Simulation summary

When the band of the antisymmetric C-H stretch of CH3 bonded to O (6 modes per cell) at the reacting site before the step O-Hf(OMe)3* → O-HfH(OMe)2* + H2C=O (earlier: Hf(OMe)4 monomer binds at O-H and loses OMe as MeOH) on α-cristobalite SiO2(101) with 4.9 single silanols per nm² (1.6 nm² cell) is calculated with rev-vdW-DF2 (remark: such values missed their lab check in r2SCAN+rVV10), the ω_harm (intensity-weighted mean) is 2975 cm⁻¹.